Crystal, System, Theory, Remark, Result
reaction CN* → C* + N* on N-terminated ε-TaN(10-11), -, r2SCAN+rVV10//rev-vdW-DF2, the same calculation in rev-vdW-DF2 missed its lab check, "ETS − EIS, with the adsorbed reactant as initial state 2.27 eV"
reaction Ru(chd)(CO)3* → Ru(chd)(CO)2* + CO* on Ru(0001) precovered with 5.0 O per nm², "1.59 nm² cell, chd: 1,3-cyclohexadiene", r2SCAN+rVV10//rev-vdW-DF2, the same calculation in rev-vdW-DF2 missed its lab check on clean surfaces' barriers, "ETS − EIS, with the adsorbed reactant as initial state 0.30 eV; apparent activation barrier, referenced to the gas-phase reactant -3.33 eV; transition-state destabilization relative to the clean surface, both energies referenced to the gas (positive = less stable) 0.84 eV"
SiI₃OC(CH₃)(CHC(CH₃)(O))* → acac* + SiI₃* on the Si-terminated CoSi₂(111) surface, acac: acetylacetonate, optB88-vdW//rev-vdW-DF2, "the same calculation in rev-vdW-DF2 missed its lab check; a lower, chelated state may have been missed; only an estimate, as no saddle converged", "ETS − EIS, with the adsorbed reactant as initial state 0.70 eV"
"loss of one Br atom from adsorbed Al(CH₃)Br₂ to the Mo(111) surface, leaving Al(CH₃)Br* and Br*", -, RPBE//rev-vdW-DF2, -, "ETS − EIS, with the adsorbed reactant as initial state 0.14 eV; apparent activation barrier, referenced to the gas-phase reactant -2.43 eV"
surface dissociation step AlH₂(CH₂CHCH₂)* + * → AlH(CH₂CHCH₂)* + H* on Al/Co-terminated CoAl(110), -, optB88-vdW//rev-vdW-DF2, the same calculation in rev-vdW-DF2 missed its lab check, "ETS − EIS, with the adsorbed reactant as initial state 0.02 eV; apparent activation barrier, referenced to the gas-phase reactant -3.43 eV"
reaction NH* → H* + N* on Mo/Si-terminated tetragonal MoSi2(110), -, r2SCAN+rVV10//rev-vdW-DF2, the same calculation in rev-vdW-DF2 missed its lab check, "ETS − EIS, with the adsorbed reactant as initial state 1.44 eV"
reaction cyclo[CH(O)CHCHCHCH]* → (Cp)* + O* on Rh(111) precovered with 9.9 O per nm², slab area 1.01 × 10⁻¹⁴ cm² per cell, r2SCAN+rVV10//rev-vdW-DF2, "the same calculation in rev-vdW-DF2 missed its lab check on clean surfaces' barriers; the layer rearranges into a higher form than its reference, and a lower one may exist; the search may have missed a lower arrangement of the layer; the slab's lower magnetic state isn't used", "ETS − EIS, with the adsorbed reactant as initial state 1.33 eV; ETS − E(separately adsorbed products) 1.74 eV; transition-state destabilization relative to the clean surface, both energies referenced to the gas (positive = less stable) 2.62 eV"
reaction N2* → 2 N* on Si/Ti-terminated C54-TiSi2(131) (axes a < b < c), -, rev-vdW-DF2, this method missed its lab check, "ETS − EIS, with the adsorbed reactant as initial state 0.63 eV; apparent activation barrier, referenced to the gas-phase reactant -0.19 eV"
decomposition of adsorbed SiH₃SiH₂ to adsorbed SiH₃ and adsorbed SiH₂ on Ni/Si-terminated NiSi(111), -, rev-vdW-DF2, this method missed its lab check; the saddle has no imaginary mode on a rigid slab; an earlier saddle may be higher, "ETS − EIS, with the adsorbed reactant as initial state 0.11 eV"
H elimination from adsorbed cyclo[CH(SiH₃)CHCHCHCH] to adsorbed cyclo[CH(SiH₂)CHCHCHCH] plus adsorbed H on the Si-terminated NiSi₂(111) surface, -, optB88-vdW//rev-vdW-DF2, the same calculation in rev-vdW-DF2 missed its lab check, "ETS − EIS, with the adsorbed reactant as initial state 1.55 eV; apparent activation barrier, referenced to the gas-phase reactant 0.18 eV"
reaction Ir(MeCp)(chd)* → Ir(chd)* + (MeCp)* on Ir(111), "chd: 1,3-cyclohexadiene", optB88-vdW//rev-vdW-DF2, "the same calculation in rev-vdW-DF2 missed its lab check; the path may rise further; only an estimate, as no saddle converged", "ETS − EIS, with the adsorbed reactant as initial state 0.43 eV; apparent activation barrier, referenced to the gas-phase reactant -0.83 eV"
the reaction CCCC* → 2 C2* on Si-terminated TaSi2(10-12), -, RPBE//rev-vdW-DF2, -, "ETS − EIS, with the adsorbed reactant as initial state 1.46 eV"
the reaction cyclo[C(O)CCHCHCH]* → CHCHCHCCO* on Cu(111), -, rev-vdW-DF2, this method missed its lab check, "ETS − EIS, with the adsorbed reactant as initial state 1.38 eV"
the reaction CoH(PF3)* → Co(PF3)* + H* on Co/Si-terminated CoSi(100), -, r2SCAN+rVV10//rev-vdW-DF2, the same calculation in rev-vdW-DF2 missed its lab check; the slab's lower magnetic state isn't used, "ETS − EIS, with the adsorbed reactant as initial state 0.54 eV"
the reaction Nb(N(CH3)2)3* → Nb(N(CH3)2)2* + N(CH3)2* on Si-terminated NbSi2(10-12), -, RPBE//rev-vdW-DF2, "the surface itself rearranges; the barrier may be too low, as DFT didn't follow the whole path", "ETS − EIS, with the adsorbed reactant as initial state 1.14 eV"
dissociation of adsorbed SiHCl into adsorbed SiCl and an adsorbed H atom on Si-terminated PtSi(011) (axes b < a < c), -, optB88-vdW//rev-vdW-DF2, the same calculation in rev-vdW-DF2 missed its lab check, "ETS − EIS, with the adsorbed reactant as initial state 0.52 eV"
"loss of one H atom from adsorbed Ta(C₂H₅)F₄ to the surface, forming Ta(C₂H₄)F₄* and H*, on Al-terminated Al₃Ta(110)", -, optB88-vdW//rev-vdW-DF2, "the same calculation in rev-vdW-DF2 missed its lab check; the barrier may be too low, as DFT didn't follow the whole path", "ETS − EIS, with the adsorbed reactant as initial state 0.77 eV"
surface dissociation step CH₃CH₂CH₂CH₃* + * → CH₃CH₂CH₂CH₂* + H* on Al/Ni-terminated NiAl(110), -, r2SCAN+rVV10//rev-vdW-DF2, the same calculation in rev-vdW-DF2 missed its lab check, "ETS − EIS, with the adsorbed reactant as initial state 1.29 eV; apparent activation barrier, referenced to the gas-phase reactant 0.92 eV"
CH₂C(CH₂)N* → CH₂CN* + CH₂* on Ni-terminated δ-Ni₂Si(100) (lattice parameters b < a < c), -, RPBE//rev-vdW-DF2, -, "ETS − EIS, with the adsorbed reactant as initial state 1.39 eV"
reaction Ti(N(CH3)2)2(NH3)Cl* → Ti(N(CH3)2)2(HCl)(NH2)* on N/Ti-terminated TiN(100), -, r2SCAN+rVV10//rev-vdW-DF2, the same calculation in rev-vdW-DF2 missed its lab check, "ETS − EIS, with the adsorbed reactant as initial state 1.82 eV"
the reaction SiH2Cl* → SiH2* + Cl* on Si-terminated IrSi(011) (axes b < a < c), -, rev-vdW-DF2, this method missed its lab check, "ETS − EIS, with the adsorbed reactant as initial state 0.13 eV"
Mo(NH₃)Cl₄* dissociation to Mo(NH₂)Cl₄* and H* on the Mo/N termination of β-Mo₂N(001), -, optB88-vdW//rev-vdW-DF2, the same calculation in rev-vdW-DF2 missed its lab check, "ETS − EIS, with the adsorbed reactant as initial state 1.32 eV"
dissociation of adsorbed NHN into adsorbed NH and N on Hf/N-terminated HfN(100), -, r2SCAN+rVV10//rev-vdW-DF2, "the same calculation in rev-vdW-DF2 missed its lab check; the program warned about an electronic state; only an estimate, as no saddle converged", "ETS − EIS, with the adsorbed reactant as initial state 1.09 eV"